r2SCAN+U+rVV10 run on monoclinic CuLiO₂ in C2/m, #12 finished: formation energy = -1.2 eV/atom
HSE06 run on AgReO4 in F-43m finished: calculated least direct gap = 4.93 eV
r2SCAN+rVV10 run on Mg2WSe5 in P1 finished: volume = 22 Å³/atom
r2SCAN+rVV10 run on tetragonal OsTe₄Tm₅ in I4/mmm, #139 finished: volume = 27 Å³/atom
r2SCAN+rVV10 run on cubic BiIrO₃ in Fd3̄m, #227 finished: energy above competing phases = 109 meV/atom, states at Fermi level = 0.46 per eV per atom
r²SCAN run on Ruddlesden-Popper Ba₂O₄Ru (remark: the magnetic order is undecided) finished: magnetic moment = 0.3 μB/atom
r2SCAN+U+rVV10 run on trigonal Fe₁₀Ni₂O₂₁Se₂ in P321, #150 finished: volume = 11 Å³/atom
r²SCAN run on tetragonal BeCaMnP₂ in P4/nmm, #129, (102) face finished: surface energy = 0.6 J/m2
r²SCAN run on orthorhombic As₆CoFe₅Li₆ in C222, #21 finished: formation energy = -0.5 eV/atom
HSE06 run on monoclinic Br₈Cl₁₆Cs₇KMn₄Tl₄ in C2, #5 finished: mean altermagnetic splitting in HSE06 = 0.158 eV
r²SCAN run on CaAs2O6 in R3 finished: volume = 12 Å³/atom
r²SCAN run on hexagonal Ba₃MgO₄ in P6̄m2, #187 finished: density = 5.41 g/cm³, energy above competing phases = 217 meV/atom, cohesive energy = 4.99 eV/atom
r2SCAN+rVV10 run on KLi2(OH)3 in P21/m finished: density = 2.09 g/cm³, energy above competing phases = -25 meV/atom, cohesive energy = 3.82 eV/atom
r²SCAN run on monoclinic BY₇ in P2₁, #4 finished: calculated band gap = 0.0 eV
HSE06 run on monoclinic Be₇Mn₂O₁₁ in P2₁, #4 finished: calculated least direct gap = 2.39 eV, density = 3.73 g/cm³, energy above competing phases = 111 meV/atom
r²SCAN run on monoclinic Bi₂Ge₂MnNiO₁₂Sr₂ in Cc, #9 finished: density = 7.54 g/cm³, energy above competing phases = 78 meV/atom, cohesive energy = 4.84 eV/atom
r²SCAN run on triclinic Hf₂O₆Si in P1̄, #2 finished: formation energy = -3.5 eV/atom
r²SCAN run on monoclinic Be₂InN₅Si₂ in P2₁, #4 finished: calculated band gap = 4.0 eV
r2SCAN+rVV10 run on Y3CuO5 in P21/m finished: magnetic moment = 0.0 μB/atom
r2SCAN+rVV10 run on monoclinic OsRhS₅Y in C2/m, #12 finished: formation energy = -1.1 eV/atom
r²SCAN run on triclinic Ba₆Lu₄O₁₆ in P1̄, #2 finished: volume = 17 Å³/atom
r2SCAN+rVV10 run on monoclinic Al₄Ge₃Se₄Si in Pm, #6 (remark: the crystal is unstable) finished: energy to give off solid Se = 1.73 eV per Se atom
HSE06 run on Ba4Mo2TcO12 in R-3m finished: volume = 14 Å³/atom
r²SCAN run on Nb6BiSb in Fmmm, (100) surface finished: surface energy = 1.4 J/m2